DFT results

Formula	Space group	System	Theory	Remark	Result
alpha-CaF₂	-	vacancy–F defect pair (V(Ca)–Fᵢ), charge -1, C3v symmetry, local vibrational mode: the only one, mainly a stretch of F-F	r²SCAN	the structure may be metastable in r2SCAN	fraction of the mode's kinetic energy localized on the defect's F atom 0.50; modal KE fraction (F neighbor, 1.41 Å from defect F) 0.50; angle between ⟨111⟩ and the displacement of the defect F atom 1 deg
hexagonal La₂O₃	-	Al–vacancy defect pair (Al(La)–V(O)), charge +1, at a 6-fold site of O, C1 but nearly Cs symmetry, local vibrational mode: the 4th highest of 4, mainly a stretch of O-Al	r²SCAN	-	fraction of the mode's kinetic energy localized on the defect's Al atom 0.29; mode kinetic energy fraction on O at 1.81 Å from the defect's Al 0.18; fraction of the mode's kinetic energy on an O atom 1.80 Å from the defect's Al (largest fraction among 3 such atoms) 0.15; fractional contribution to the mode's kinetic energy from the 2nd largest contributor of 3 oxygen atoms 1.80 Å from the defect's aluminum 0.12; KE(O)/KE(mode) for O at 1.80 Å from defect Al (3rd highest ratio of 3 such atoms) 0.09; vibration angle of the defect's Al atom with respect to the c-axis 7 deg
zinc-blende InP	F-43m	Mg on In's site next to P on In's site, charge -1, C1 symmetry, local vibrational mode: the highest of 14 found about its light atoms	r²SCAN	further local modes may be missing	fraction of the mode's kinetic energy localized on the defect's P atom 0.54; fractional contribution to the mode kinetic energy from one P neighbor 2.23 Å from the defect's P 0.30; fractional contribution to the mode kinetic energy from one P neighbor 2.26 Å from the defect's P 0.12; angle between ⟨110⟩ and the displacement of the defect P atom 12 deg
bixbyite Y₂O₃	-	Si–Si defect pair (Si(Y)–Si(Y)), charge +2, C1 symmetry, local vibrational mode: the 4th highest of 8	r²SCAN	-	mode kinetic energy fraction on one of the two defect Si atoms 0.40; fraction of the mode's kinetic energy on an O atom 1.69 Å from the defect's Si (largest fraction among 3 such atoms) 0.20; fractional contribution to the mode's kinetic energy from the 2nd largest contributor of 3 oxygen atoms 1.69 Å from the defect's silicon 0.11; KE(O)/KE(mode) for O at 1.69 Å from defect Si (3rd highest ratio of 3 such atoms) 0.10; mode kinetic energy fraction on O at 1.68 Å from the defect's Si 0.05; fractional contribution to the mode's kinetic energy from the defect's other silicon atom 0.04
α-GaN	-	Na substituting for Ga (Na(Ga)), charge -1, Cs but nearly C3v symmetry, local vibrational mode: the 6th highest of 8, in a phonon gap	r²SCAN	-	mode kinetic energy fraction on N at 2.20 Å from the defect's Na 0.32; mode kinetic energy fraction on N at 2.19 Å from the defect Na atom (higher value of 2 such neighbors) 0.23; fraction of the mode's kinetic energy localized on the defect's Na atom 0.17; fraction of the mode's kinetic energy on an N atom 2.19 Å from the defect's Na (smaller fraction of 2 such atoms) 0.12
rhombohedral LaAlO3	R-3c	vacancy of La next to interstitial H, charge -2, C2 symmetry, local vibrational mode: the 2nd highest of 2, a bend or wag of H across its bond to O	r²SCAN	-	fraction of the mode's kinetic energy localized on the defect's H atom 0.88; mode kinetic energy fraction on O at 0.97 Å from the defect's H 0.07; vibration angle of the defect's H atom with respect to the c-axis 55 deg
zincblende Si₀.₅Ge₀.₅	F4̄3m, cubic	B–O defect pair (B(Si)–Oᵢ), an ordered alloy, charge -1, C1 but nearly Cs symmetry, local vibrational mode: the 6th highest of 6, mostly of atoms other than the defect's O and B	r²SCAN	the structure may be metastable in r2SCAN	fraction of the mode's kinetic energy on a Si atom 1.60 Å from the defect's O atom 0.60; fraction of the mode's kinetic energy on a nearby Ge atom 0.10
4H-SiC	P6₃mc, hexagonal	N–O defect pair (N(C)–O(C)), 4H polytype, charge -1, C1 symmetry, local vibrational mode: the 2nd highest of 2, in a phonon gap	r²SCAN	-	fraction of the mode's kinetic energy on a Si atom 1.66 Å from the defect's O atom 0.14; fraction of the mode's kinetic energy localized on the defect's O atom 0.13; fraction of the mode's kinetic energy on a nearby C atom 0.12; fraction of the mode's kinetic energy on a Si atom 1.65 Å from the defect's O atom 0.11; fraction of the mode's kinetic energy on a Si atom 1.79 Å from the defect's N atom 0.04; fraction of the mode's kinetic energy localized on the defect's N atom 0.04
c-In₂O₃	-	Mg–N defect pair (Mg(In)–N(O)), charge +1, C1 symmetry, local vibrational mode: the 2nd highest of 2, in a phonon gap	r²SCAN	may lie within the host's longitudinal optical band	mode kinetic energy fraction on O at 1.38 Å from the defect's N 0.19; fraction of the mode's kinetic energy localized on the defect's Mg atom 0.15; fraction of the mode's kinetic energy on a nearby In atom 0.07; mode kinetic energy fraction on O at 2.01 Å from the defect's Mg 0.07; mode kinetic energy fraction on In at 2.29 Å from the defect's N 0.04
zinc-blende GaP	F-43m	O on P's site next to O on P's site, charge -2, C1 symmetry, local vibrational mode: the 3rd highest of 5, shared by the defect's O and O	r²SCAN	the cell may be too small	fraction of the mode's kinetic energy on the defect O atom that is farther from its nearest Ga 0.73; fraction of the mode's kinetic energy on the defect O atom that is closer to its nearest Ga 0.15; fraction of the mode's kinetic energy on a Ga atom 1.98 Å from the defect's O atom 0.03; angle of the motion from a ⟨111⟩ direction for the defect's O with the longer distance to its nearest Ga 9 deg
B3 AlAs	-	Be–vacancy defect pair (Be(Al)–V(As)), charge +2, C3v symmetry, local vibrational mode: the highest of 2 found about its light atoms, 2-fold degenerate	r²SCAN	-	fraction of the mode's kinetic energy localized on the defect's Be atom 0.92; fraction of the mode's kinetic energy on an As atom 2.21 Å from the defect's Be (largest fraction among 3 such atoms) 0.02; fractional contribution to the mode's kinetic energy from the 2nd largest contributor of 3 arsenic atoms 2.21 Å from the defect's beryllium 0.02; KE(As)/KE(mode) for As at 2.21 Å from defect Be (3rd highest ratio of 3 such atoms) 0.02
hafnon (HfSiO₄)	-	La–N defect pair (La(Hf)–N(O)), charge 0, Cs symmetry, local vibrational mode: the only one, mainly a stretch of Si-N, in a phonon gap	r²SCAN	-	fraction of the mode's kinetic energy localized on the defect's N atom 0.75; fraction of the mode's kinetic energy on a Si atom 1.76 Å from the defect's N atom 0.21; vibration angle of the defect's N atom with respect to the c-axis 60 deg
C	Fd3̄m, cubic	Sn–C defect pair (Sn(C)–Cᵢ), charge -1, Cs symmetry, local vibrational mode: the 2nd highest of 5 found about its light atoms	r²SCAN	the defect has a further local mode, which wasn't calculated	fraction of the mode's kinetic energy localized on the defect's C atom 0.53; fractional contribution to the mode kinetic energy from one C neighbor 1.37 Å from the defect's C 0.21; fractional contribution to the mode kinetic energy from one C neighbor 1.39 Å from the defect's C 0.20; fractional contribution to the mode kinetic energy from one C neighbor 1.32 Å from the defect's C 0.04; angle between ⟨111⟩ and the displacement of the defect C atom 12 deg
rutile SnO₂	P4₂/mnm, tetragonal	N–Zn defect pair (N(O)–Zn(Sn)), charge +3, C1 symmetry, local vibrational mode: the 3rd highest of 3	r²SCAN	may lie within the host's longitudinal optical band	mode kinetic energy fraction on O at 1.26 Å from the defect's N 0.43; mode kinetic energy fraction on O at 1.27 Å from the defect's N 0.41; fraction of the mode's kinetic energy localized on the defect's N atom 0.15
diamond-cubic Ge	Fd3̄m, cubic	C–N defect pair (C(Ge)–N(Ge)), at the measured lattice, charge -3, C1 symmetry, local vibrational mode: the 4th highest of 5	r²SCAN	-	fraction of the mode's kinetic energy localized on the defect's C atom 0.81; fraction of the mode's kinetic energy localized on the defect's N atom 0.14; fraction of the mode's kinetic energy on a Ge atom 2.13 Å from the defect's C atom 0.02; angle between ⟨111⟩ and the displacement of the defect C atom 11 deg
ZrSiO₄	I4₁/amd, tetragonal	P–vacancy defect pair (P(Si)–V(Zr)), charge -1, C1 symmetry, local vibrational mode: the 2nd highest of 3 found about its light atoms, mainly a stretch of Si-O, in a phonon gap	r²SCAN	-	fraction of the mode's kinetic energy localized on the defect's O atom 0.57; fraction of the mode's kinetic energy on a Si atom 1.71 Å from the defect's O atom 0.26; modal KE fraction (O neighbor, 1.48 Å from defect O) 0.08; fraction of the mode's kinetic energy on a nearby Si atom 0.02; vibration angle of the defect's O atom with respect to the c-axis 55 deg